DFT results

At the DD-PBE0 on HSE06 geometries level, the (H<sub>i</sub> + V<sub>C</sub>) complex in 4H-SiC (4H polytype, charge 0, spin 1/2, on the quasi-cubic site of C, about Cs symmetry, nucleus: C with 4 Si at 1.88 to 1.90 Å, 1.9 Å from the atom with the most spin) shows a ¹³C Fermi contact term a of 29.2 MHz, an anisotropic ¹³C HFC A<sub>aniso</sub> (A∥ = A<sub>iso</sub> + 2A_aniso) of 4.25 MHz and a Voronoi atomic spin population ρ of 0.050 electrons.